Cu3AsS4 (Pmn21, no. 31), Br dopant on a S site (site 2 of 3), sublattice concentration 1/16 by GGA-PBEsol => substitutional energy 0.13 eV
W2MoCrN4 (P-6m2, no. 187), neutral W vacancy, simulation box of 32 atoms by GGA-PBEsol => density of electronic states g(E) within roughly 0.4 eV on either side of the Fermi level 0.501 states/eV per atom
Fe2HfF8 (I-42m, no. 121) by GGA-PBEsol (remark: doubtful: the gap is so narrow that the bands may be crossed or inverted) => computed band gap Eg 0.09 eV
MgPd4Sn2 (R-3m, no. 166), (0001)-oriented surface, t_film = 21.7 Å by HSE06 hybrid DFT => vacuum work function 4.36 eV
Ga2Te5 (C2/m, no. 12), neutral Ga vacancy, simulation box of 35 atoms by r2SCAN+D3(BJ) => average outward displacement of the defect's nearest neighbors -0.400 Å, maximum atomic displacement in the host lattice 1.349 Å
Mg2YAg (F-43m, no. 216), (110)-oriented surface, t_film = 9.9 Å by HSEsol+SOC (remark: doubtful: it includes the strain energy of another functional's geometry) => specific surface energy 0.99 J/m²
Sc4Ir2Rh (R-3m, no. 166) by GGA-PBEsol => density of electronic states g(E) within roughly 0.2 eV on either side of the Fermi level 0.551 states/eV per atom, Voigt–Reuss–Hill shear modulus 50.37 GPa, Young's modulus (Voigt–Reuss–Hill average) 134.3 GPa, c11 201.1 GPa, c12 100.0 GPa, c13 106.8 GPa
Cr2Ni13 (P-1, no. 2) by DFT-LDA => density of electronic states g(E) within roughly 0.4 eV on either side of the Fermi level 1.563 states/eV per atom
Mg3La4Co2 (P2/m), neutral Mg vacancy (10-fold site), 36-atom cell, from the pure elements by DFT-LDA (remark: doubtful: it includes the strain energy of another functional's geometry) => E_form 1.64 eV
BiAs3S6 (P21/m, no. 11), 2D slab, 2 monolayers by r2SCAN+rVV10+SOC => ionisation energy 5.34 eV
Sb2SeTe2 (P2/m, no. 10), 2D slab, 3 monolayers by rVV10 => cleavage energy Ecl 0.42 J/m²
CuP2 (P21/c, no. 14), (001)-oriented surface, t_film = 13.7 Å by HSE06+D3(BJ) => EA 5.20 eV
Pd3Bi2MnO8 (P-1, no. 2), Cd dopant on a Bi site, sublattice concentration 1/4 by r2SCAN+rVV10 (remark: doubtful: it includes the strain energy of another functional's geometry) => substitutional energy 0.16 eV
Sn6GeSi5 (P3m1, no. 156), neutral F interstitial, 36-atom host supercell, chemical potentials taken from the elemental phases by r2SCAN meta-GGA => E_form -2.62 eV
PdAu3Cu2In3 (P-62m, no. 189), (10-10)-oriented surface, t_film = 6.6 Å by HSE06 hybrid DFT => computed band gap Eg 0.00 eV
Sb2Se2S, 2D slab by HSE06@PBE (remark: doubtful) => EA 4.23 eV